First-principles data

Formula, Symmetry, Theory, Remark, Result, observed
sodalite-type Al6O16SSr4, I-43m, r2SCAN, -, electron DOS mass m_de 0.51 m₀; N_C (300 K) 9e+18 cm⁻³; ΔE to next CB 2.04 eV; effective hole mass 2.1 m₀; density of states effective mass of holes 2.0 m₀; effective density of states in the valence band at 300 K 7e+19 cm⁻³, -
CuNi2O24P6Ti3, P1, HSE06, -, calculated E_g^dir 3.46 eV, -
BaO4SiZn, P63, r2SCAN, -, electron effective mass in the ab plane 0.44 m₀; electron effective mass along [001] 0.50 m₀, -
Mg5Ga2, C2/c, r2SCAN, -, unscreened free-carrier plasma energy ħω_p 3.84 eV; lowest unscreened intraband plasma energy over electric-field directions 3.24 eV; lowest plasmon energy 12.27 eV; localised surface plasmon Q factor (−ε_1/ε_2) for 633 nm light 0.47; solar energy absorption of an opaque layer 28 %; luminous transmittance T_lum for a 10 nm thin film 12 %, -
Al8HfZr3, R3m, r2SCAN, -, formation energy from the elements -0.6 eV atom⁻¹, -
Ge2KO9V3, P63/mmc, r²SCAN+U, -, formation energy from the elements -2.3 eV atom⁻¹, -
Ni14SnZn, P4/mmm, r2SCAN, -, magnetic polarization J 0.55 T; spin polarization at E_F -70 %, -
F6NaPa, Fm-3m, r2SCAN, -, splitting of the top two valence bands 0.00 eV, -
La3Ni2Rh2Si4, Immm, r2SCAN, -, unscreened free-carrier plasma energy ħω_p 3.57 eV; lowest unscreened intraband plasma energy over electric-field directions 2.39 eV; lowest plasmon energy 14.66 eV; localised surface plasmon Q factor (−ε_1/ε_2) for 633 nm light 0.03; solar energy absorption of an opaque layer 43 %; luminous transmittance T_lum for a 10 nm thin film 34 %, -
PtRh5, Amm2, r2SCAN, -, calculated band gap 0.0 eV, -
C14H28MnN2O12S2, P-1, r²SCAN+rVV10, -, mean atomic spin moment of manganese including its induced spin density 5 μB, -
Li3N3NbSr, R-3, r2SCAN, -, convex hull distance ΔE_hull 58 meV atom⁻¹; cohesive energy per atom 4.36 eV atom⁻¹; crystallographic density D_x 3.78 g/cc, -
Pd6Sc5Ti, Immm, r2SCAN, -, N_3d(E_F) of Sc in states/(eV·Sc atom) 0.80; N_3d(E_F) of Ti in states/(eV·Ti atom) 1.60; N_4d(E_F) of Pd in states/(eV·Pd atom) 0.22, -
AgLaOSe, P4/nmm, r2SCAN, -, principal EFG component V_zz at the Ag site -1.75 ×10²¹ V/m²; (V_xx − V_yy)/V_zz at the Ag site 0.00; principal EFG component V_zz at the La site 10.8 ×10²¹ V/m²; (V_xx − V_yy)/V_zz at the La site 0.00; unsigned quadrupole coupling constant (QCC) of La 53.7 MHz; maximum lanthanum nuclear quadrupole resonance (NQR) frequency 11.5 MHz, -
Al2O9Sr3V, P-3m1, r2SCAN, "metallic, and in good metals electrons carry most of the heat", bulk-to-shear modulus ratio 1.63; longitudinal wave velocity 7.98 km/s; sound velocity v_T (shear mode) 4.64 km/s; mean sound speed 5.15 km/s; characteristic Debye temperature Θ 690 K; minimum lattice thermal conductivity κ_min 1.9 W m⁻¹ K⁻¹, -
AgF11Pt2, I4/mcm, r2SCAN, -, average Bader charge of Ag 1.11 e; average Bader charge of Pt 2.27 e; average Bader charge of F -0.51 e, -
RhSr4, Cmmm, r²SCAN+rVV10, -, Sr–Rh nearest-neighbor distance 2.88 angstrom, -
Mg2Rh5SbSi2, P4/mbm, r2SCAN, -, B_0 165 GPa, -
AlC2Cr4In, P-6m2, r2SCAN, -, real permittivity ε′ at 633 nm 6.8; imaginary dielectric function ε_2(633 nm) 24, -
F4K2Ra, I41/amd, r2SCAN, -, effective hole mass parallel to the ab plane 1.6 m₀, -
Au7CuGa2Sb2, I4/mmm, r2SCAN, -, CIE 1976 lightness 90; a* (CIELAB colour) -1; CIE b* 7; metric chroma C*_ab 7, -
B2CrO6Y, R-3, r²SCAN+U, -, stiffness matrix element C11 349 GPa; stiffness matrix element C12 134 GPa; stiffness matrix element C13 118 GPa; stiffness matrix element C33 208 GPa; stiffness matrix element C44 74.3 GPa; stiffness matrix element C14 32.7 GPa, -
C7H8AgN5O3, P-1, r²SCAN+rVV10, -, 4d orbital population per Ag atom (occupied states) 9.8; occupied Ag 4d band center relative to the valence band maximum -2.12 eV; 2p orbital population per C atom (occupied states) 2.6; occupied C 2p band center relative to the valence band maximum -5.94 eV; 2p orbital population per O atom (occupied states) 4.5; occupied O 2p band center relative to the valence band maximum -3.64 eV, -
Sc2RhCu, Fm-3m, r2SCAN, -, CIE 1976 lightness 70; a* (CIELAB colour) 0.00; CIE b* 13; metric chroma C*_ab 13, -
AgO6RuSr2, R3, r2SCAN, -, volume 13 Å³/atom, -
Au3Bi4Gd3, I-43d, r²SCAN+rVV10, -, calculated E_g^dir 0.54 eV; calculated electronic band gap E_g with SOC included 0.32 eV, -
CaCo2Ga2, P4/nmm, r2SCAN, -, N_3d(E_F) of Ca in states/(eV·Ca atom) 0.24; N_3d(E_F) of Co in states/(eV·Co atom) 0.81; N_4s(E_F) of Ga in states/(eV·Ga atom) 0.050; N_4p(E_F) of Ga in states/(eV·Ga atom) 0.23, -
β-CNb2, -, r2SCAN, -, stiffness matrix element C11 418 GPa; stiffness matrix element C12 176 GPa; stiffness matrix element C13 156 GPa; stiffness matrix element C33 442 GPa; stiffness matrix element C44 125 GPa; stiffness matrix element C15 -17.7 GPa, -
D011 Al3Ni, -, r2SCAN, -, rigidity modulus 73.6 GPa; Young's modulus E 185 GPa; Poisson's ratio 0.26; crystallographic density D_x 4.05 g/cc; modulus of hydrostatic compression 126 GPa; A_U 0.08, "Young's modulus 143 GPa, density 3.95 g/cm³ (ε)"
SrMg2Zn4, I4/mmm, r2SCAN, -, principal EFG component V_zz at the Sr site 0.25 ×10²¹ V/m²; (V_xx − V_yy)/V_zz at the Sr site 0.00; unsigned quadrupole coupling constant (QCC) of Sr 1.81 MHz; maximum strontium nuclear quadrupole resonance (NQR) frequency 0.302 MHz; principal EFG component V_zz at the Mg site -0.12 ×10²¹ V/m²; (V_xx − V_yy)/V_zz at the Mg site 0.00, -
BrClLiNa, P63mc, r²SCAN+rVV10, -, 4p orbital population per Br atom (occupied states) 5.7; occupied Br 4p band center relative to the valence band maximum -0.99 eV; 3p orbital population per Cl atom (occupied states) 5.8; occupied Cl 3p band center relative to the valence band maximum -0.74 eV, -
Sr4Bi2O, P21/m, r²SCAN+rVV10, -, volume 34 Å³/atom, -